orthorhombic TiCu2 (#63) / r²SCAN / formation energy: -0.13 eV per atom
orthorhombic CsZnFeF6 (#74) / r2SCAN+U / formation energy: -2.79 eV per atom
trigonal CrSeCl (#156) / r²SCAN / formation energy: -1.16 eV per atom
TlAl3Te5 (P21) / r2SCAN+rVV10 / formation energy: -0.49 eV per atom
MnCrO4 (Cmcm) / r2SCAN+rVV10 / formation energy: -2.01 eV per atom
orthorhombic Cs2Te3 (#36) / r²SCAN / formation energy: -0.92 eV per atom
tetragonal SrGeN2 (#122) / GGA-PBE / formation energy: -0.52 eV per atom
rhombohedral NaZn4As3 (#160) / r²SCAN / formation energy: -0.34 eV per atom
monoclinic Ba2FeO3 (#14) / r2SCAN+U / formation energy: -2.44 eV per atom
monoclinic CuMnOF2 (#12) / r2SCAN+rVV10 / formation energy: -1.93 eV per atom
cubic TiCu2Zn (#225) / r²SCAN / formation energy: -0.19 eV per atom
hexagonal Cr6Re5C7 (#187) / r²SCAN / formation energy: 0.05 eV per atom